First-principles data

| formula | system | method | remark | log10 of the uptake rate on Ru(0001) over that on SiO2 (150 °C) | log10 of the uptake rate on Ru(0001) over that on SiO2 (250 °C) |
|---|---|---|---|---|---|
| bare Ru(0001) vs. a-SiO$_2$ (4.1 OH/nm²) | initial uptake of bis(ethylcyclopentadienyl)ruthenium after the inhibitor hexamethyldisilazane (100 Pa; a layer with a one-molecule gap in each cell wherever it stays), precursor pressure of 10 Pa | transition-state theory on r2SCAN+rVV10 (no better than guessing on published processes) | this method missed its lab check on sticking probabilities; first steps on ideal surfaces, not a film's selectivity; one patch of a glass that a learned potential made; the reference surface relaxed to a lower form; the slab has a lower form; this approach missed its lab check on selectivity; uptake on Ru(0001) may be too high; uptake on SiO2 may be too high | 27.0 | 23.0 |